Calculated properties

compound	symmetry	case	method	remark	result
SnIr2O7	C2221	-	r²SCAN+rVV10	-	volume 10.9 Å³ per atom
monoclinic Bi2Ni4S	P21	-	r²SCAN+rVV10	-	density 10.01 g/cm³; cohesive energy 4.01 eV/atom; states at Fermi level 0.561 per eV per atom
cubic Cs4SiBr3	I-43m	ion: Br, by: vacancy, directions: 1	r²SCAN (on a learned potential's structures, which DFT didn't relax again where its forces were small, with any size correction from that potential's own relaxations)	here with no correction for the supercell's size	migration barrier for Br by vacancies along the easiest path 0.31 eV
orthorhombic FeMnCrC	Pna21	-	r2SCAN	-	net moment 0.69 μB per atom
FeRhO3	R3m	-	r²SCAN+U, by a search for non-collinear orders	-	net moment with spins free to turn 0.00 μB per formula unit
cubic Zr2SiN4	Fd-3m	-	r2SCAN	-	bulk modulus 240 GPa
tetragonal AuCoMn4(100) surface	P42/mmc	-	r2SCAN	-	surface energy 1.61 J/m²
tetragonal MoTiCrO6	P42nm	-	r²SCANh	-	energy of formation -2.61 eV per atom
monoclinic WMg2Se4	P21/m	-	r²SCAN+rVV10	-	energy of formation -1.01 eV per atom
orthorhombic ordered In0.5Al0.5N	Pna21	-	r2SCAN	-	net moment 0.00 μB per atom
rhombohedral Cu3Ni2	R-3m	u: 8.5, double counting: following, bands: pbesol, kelvin: 600	PBEsol+DMFT at 600 K with U = 8.5 eV, paramagnetic	-	paramagnet's gap by DMFT 0.0 eV; mass enhancement by DMFT 1.60; electronic heat capacity coefficient γ by DMFT, per formula unit 13.1 mJ/(mol K²); paramagnet's largest lasting local moment along one axis by DMFT 0.20 μB; largest instantaneous local moment along one axis by DMFT 0.92 μB
tetragonal OsBaO4	I41/amd	-	r²SCAN+U	-	gain of a spin spiral over the lowest collinear order 2.0 meV per magnetic atom; twist of the spin spiral 321 ° per nm; period of the spin spiral 11 Å; angle from collinear of the spiral's nearest spins that turn 64 °